We ran r2SCAN + Landauer transport on S at 12.3 atoms per nm² sandwiched between hcp Ru(0001) leads (listed from the bottom up, close-packed rows parallel) (remark: this method missed its lab check on sharp joins of pure metals; an idealized interface) and found that its specific resistance is 0.864 fΩ m², its mean electron reflection probability is 59.4 % and its Landauer conductance per area is 0.6883 ×10¹⁵ S/m².

We ran binary-encounter-Bethe (BEB) theory on Hartree-Fock orbitals with an ωB97M-V threshold on gaseous Mo(C4H6)(CO)2 (name: (butadiene)dicarbonylmolybdenum) (remark: not checked against measurements; Hartree-Fock's electronic state may differ from DFT's) and found that its total electron-impact ionization cross section at 8 eV is 0.181 Å², its total electron-impact ionization cross section at 10 eV is 1.13 Å², its total electron-impact ionization cross section at 12 eV is 2.34 Å², its total electron-impact ionization cross section at 15 eV is 4.21 Å², its total electron-impact ionization cross section at 20 eV is 7.96 Å² and its total electron-impact ionization cross section at 30 eV is 14.0 Å².

When the gas-phase dissociative electron attachment e⁻ + IrO2H → Ir(O)H⁻ + O is calculated with ωB97M-V//ωB97X-D3(BJ) (remark: not checked against measurements; unsure, as CCSD(T) disagrees), the thermochemical threshold energy at 0 K is 3.59 eV.

We ran r2SCAN + Landauer transport on Mg at the Σ9 (221)[1-10] symmetric tilt grain boundary in fcc Cu (substituting for Cu, 2.61 solute atoms per nm²) (remark: this method missed its lab check on pure metals' clean boundaries; may not be converged) and found that its specific resistance added to the clean boundary's is -0.016 fΩ m², its specific resistance is 0.234 fΩ m², its mean electron reflection probability is 21.0 % and its Landauer conductance per area is 0.9002 ×10¹⁵ S/m².

We ran optB88-vdW//rev-vdW-DF2 on the reaction AlH(CH3)2* + TiBr4* → AlH(CH3)2Br* + TiBr3* on Al-terminated γ-TiAl(110) (remark: the same calculation in rev-vdW-DF2 missed its lab check; the barrier may be too low, as DFT didn't follow the whole path) and found that its activation barrier from the separately adsorbed reactants is 1.23 eV.

When an ordered monolayer of the amine C10H6F17N (R-NH2 → RNH2*, R = 1H,1H,2H,2H-perfluorodecyl) on pristine W(110) (3.54 molecules per nm², 1 per cell) is calculated with rev-vdW-DF2 (remark: this kind of calculation missed its lab check; such changes were mostly too negative), the change in work function on coating is -1.36 eV.

When the gas-phase dissociative ionization e⁻ + GeH3(OMe) → GeH3 + OCH3⁺ (rearranged) + 2 e⁻ is calculated with CCSD(T)//ωB97X-D3(BJ) (remark: not checked against measurements), the thermochemical threshold energy at 0 K is 10.92 eV.

We ran r2SCAN-D4/SMD//B3LYP-D4 on the cleavage of the Si–O bond by HCl in water for the Si(OH)3-OSiH3 cluster model of SiO2 (3 further explicit waters, etchant at 1 mol/L, its parts already together, associative path) (remark: this method missed its lab check) and found that its Gibbs energy of the reactant complex relative to the separated reactants (25 °C) is 10.8 kJ/mol, its Gibbs energy of the first transition state relative to the separated reactants (Si-Cl forms and 2 H transfers, 25 °C) is 83.3 kJ/mol, its Gibbs energy of the second transition state relative to the separated reactants (Si-O breaks, 25 °C) is 94.2 kJ/mol and its Gibbs energy of the product complex relative to the separated reactants (25 °C) is 56.3 kJ/mol.

We ran HSE06 (partly with r2SCAN force constants) + T-matrix and Boltzmann transport on In on Sn's site in rutile SnO2 (P42/mnm) (charge -1, no free-carrier scattering, 1e20 defects/cm³, averaged over directions) (remark: the same calculation in r2SCAN missed its lab check on dopants that give free carriers; the defect's scattering is probably a little low) and found that its lattice thermal conductivity at 300 K (free paths limited by boundaries to 20 nm) is 11.7 W/(m K), its lattice thermal conductivity at 300 K (free paths limited by boundaries to 100 nm) is 22.5 W/(m K) and its lattice thermal conductivity at 300 K (free paths limited by boundaries to 1000 nm) is 35.7 W/(m K).

When (2,4-dimethylpentadienyl)(ethylcyclopentadienyl)ruthenium adsorbed on a full inhibitor layer of trimethoxy(propyl)silane (bound by Si(nPr)(OMe)3 + H* → SiC5H13O2* + CH4O; 2.8 per nm²), less one molecule per cell, on amorphous SiO2 with 4.1 OH/nm² (1.45 nm² cell, gas at 10 Pa) is calculated with transition-state theory on r2SCAN+rVV10 (remark: not checked against measurements; one patch of a glass that a learned potential made; the slab has a lower form; with estimated vibrations), the log10 of the equilibrium fractional coverage by the intact molecule, ignoring reactions (250 °C) is -7.0.

We ran r2SCAN on an O atom (bonded to 3 In; 2.69 Å from the defect) at an O vacancy holding one H (charge +1; as H on metal; the missing O was bonded to 4 In; nearest metals In at 2.0 Å, In at 2.5 Å, In at 2.6 Å, In at 3.0 Å and In at 3.7 Å) in amorphous In2O3 (remark: such values missed their lab check; a learned potential made the glass) and found that its quadrupole coupling C_Q of ¹⁷O is 6.42 MHz and its field-gradient asymmetry η is 0.62.

When the La(Ge) defect in zinc-blende Ge0.5Si0.5 (F-43m) is calculated with r2SCAN, the Bader charge of the La atom (defect charge +1) is 1.44 e, the Bader charge of the La atom (defect charge 0) is 1.43 e and the Bader charge of the La atom (defect charge -1) is 1.43 e.

We ran HSE06 + Boltzmann transport with a constant mean free path on ScAg2 (I4/mmm) (r2SCAN structure) (remark: not checked against measurements) and found that its transverse orbital magnetoresistance Δρ/ρ (averaged over three axes, with field times mean free path at 100 T nm) is 0.41 %, its transverse orbital magnetoresistance Δρ/ρ (averaged over three axes, with field times mean free path at 1000 T nm) is 17 %, its longitudinal orbital magnetoresistance Δρ/ρ (averaged over three axes, with field times mean free path at 100 T nm) is 0.24 % and its longitudinal orbital magnetoresistance Δρ/ρ (averaged over three axes, with field times mean free path at 1000 T nm) is 10 %.

We ran r2SCAN + Boltzmann transport on SiO2-capped hcp Ru(0001) with a thin, melt-quenched cap (layer of 38 atoms per nm², mean of 2 samples, 101 Å² surface cell) (remark: this method missed its lab check; a learned potential made the layer) and found that its diffuseness 1 - p of electron scattering (share of drift momentum lost, 0 if specular) is 0.493 and its added resistivity times thickness per surface of a thick film is 3.53 μΩ cm nm.

We ran RPBE on r2SCAN geometries on vacancy-mediated Ru diffusion in tetragonal dimolybdenum nitride (I41/amd) (on Mo's site, paired with a vacancy of Mo) (remark: the same calculation in r2SCAN missed its lab check; the host's order may not be its lowest; the perfect host can distort, which makes this less sure; the ideal crystal is unstable in this method; may not be converged with the cell's size; a lower path may be missing) and found that its activation energy of diffusion at a fixed vacancy concentration is 2.19 eV.

When the gas-phase dissociative electron attachment e⁻ + nPrCHO → CH3CH2CH2CO⁻ + H (parent molecule: butanal) is calculated with PBE0-D3(BJ)//ωB97X-D3(BJ) (remark: not checked against measurements), the thermochemical threshold energy at 0 K is 3.38 eV.